| compound | space group | case | method | remark | substitution energy E_sub [eV] |
|---|---|---|---|---|---|
| cubic inverse perovskite Ca3GeO | - | scandium on the calcium site, site fraction 1/24 | rSCAN | doubtful: it includes the strain energy of another functional's geometry | 0.55 |
| Pd2AuBi | Fm-3m, No. 225 | lead on the bismuth site, site fraction 1/8 | r2SCAN+SOC | doubtful | -0.43 |
| Pd2Cu13 | P-1 | Pt substituting for Pd, 1 in 4 | HSE | - | -0.12 |
| ordered WS0.25Te1.75 | Cm, No. 8 | antimony on the tellurium site (site 2 of 7), site fraction 1/14 | r2SCAN+rVV10 | - | 1.18 |
| CdI2-type stannic selenide | - | tungsten on the tin site, site fraction 1/9 | PET-OMat-S (machine-learned potential) | doubtful: it includes the strain energy of another functional's geometry | 0.56 |
| dimagnesium silicate | Cmc21, No. 36 | tin on the silicon site, site fraction 1/6 | r²SCAN | - | 3.71 |
| SnPtS4 | P-3m1, No. 164 | arsenic on the sulfur site (site 1 of 4), site fraction 1/24 | rev-vdW-DF2 | - | 1.78 |
| ScAuGa | P31m, No. 157 | lithium on the gold site (next to 6 Ga and 3 Sc), site fraction 1/9 | OFR2 | doubtful: it includes the strain energy of another functional's geometry | 1.02 |
| CaGa3Al | I4mm, No. 107 | zinc on the aluminum site, site fraction 1/9 | r2SCAN+D3(BJ) | - | -0.27 |
| Y3Ag3Ga8 | C2/m, No. 12 | lutetium on the yttrium site (17-fold site), site fraction 1/6 | AM05 | doubtful: it includes the strain energy of another functional's geometry | 0.36 |
| Cu3AsS4 | P-43m, No. 215 | lead on the copper site, site fraction 1/12 | DFT-LDA | doubtful: it includes the strain energy of another functional's geometry | 1.19 |
| MoAl5 | P6322, No. 182 | antimony on the molybdenum site, site fraction 1/8 | HSE | - | 4.58 |
| Y4OsBr4 | C2/c, No. 15 | rhenium on the osmium site, site fraction 1/4 | HSE | doubtful | 1.00 |
| Ga6AlAsSb6 | Imm2, No. 44 | tellurium on the antimony site (site 3 of 3), site fraction 1/12 | PET-MAD-S 1.6 (machine-learned potential) | - | -0.05 |
| Zr6C5O | C2/m, No. 12 | boron on the carbon site (site 1 of 3), site fraction 1/20 | r²SCAN | - | 1.13 |
| TiTaO4 | Cmm2 | Pt substituting for Ti (site 2 of 3), 1 in 6 | PET-OMat-S (machine-learned potential) | - | 6.13 |